First-principles data

CCSD(T)//ωB97X-D3(BJ) predicts that the gas-phase dissociative electron attachment e⁻ + TaH2Cl → TaH2 + Cl⁻ (remark: not checked against measurements; a ground state's spin is unsure) has a thermodynamic threshold (T = 0 K) of 1.73 eV.

CCSD(T)//ωB97X-D3(BJ) gives gas-phase negative ion formation via e⁻ + ReS3 → ReS2⁻ + S (remark: not checked against measurements; some of this molecule's thresholds have a large triples correction) a thermodynamic threshold (T = 0 K) of 2.33 eV.

ωB97M-V//ωB97X-D3(BJ) gives the gas-phase dissociative ionization e⁻ + GeMe3(NSi2H6) → GeMe3⁺ + NSi2H6 + 2 e⁻ (remark: not checked against measurements) a thermodynamic threshold (T = 0 K) of 10.41 eV.

r²SCAN-D4//ωB97X-D3(BJ) gives the gas-phase dissociative ionization e⁻ + AlMe2(iBu) → AlMe(iBu)⁺ + CH3 + 2 e⁻ (remark: not checked against measurements) a thermodynamic threshold (T = 0 K) of 9.11 eV.

PBE0-D3(BJ)//ωB97X-D3(BJ) predicts that the gas-phase ion-pair formation e⁻ + MeSH → CH2SH⁺ + H⁻ + e⁻ (parent molecule: methanethiol) (remark: not checked against measurements) has a thermodynamic threshold (T = 0 K) of 10.96 eV.

CCSD(T)//ωB97X-D3(BJ) gives the reaction CO(OH)2(g) + e⁻ → C(OH)2⁺(g) + O(g) + 2e⁻ (parent molecule: carbonic acid) a thermodynamic threshold (T = 0 K) of 15.73 eV.

PBE0-D3(BJ)//ωB97X-D3(BJ) gives the polar dissociation of an isolated MoBr5 molecule to MoBr4⁺ and Br⁻ by electron impact (remark: not checked against measurements) a thermodynamic threshold (T = 0 K) of 6.40 eV.

CCSD(T)//ωB97X-D3(BJ) gives the ionizing electron–RuCl2(NH2) collision producing RuCl2 + NH2⁺ + 2e in the gas phase (remark: not checked against measurements; a large triples correction) a thermodynamic threshold (T = 0 K) of 13.32 eV.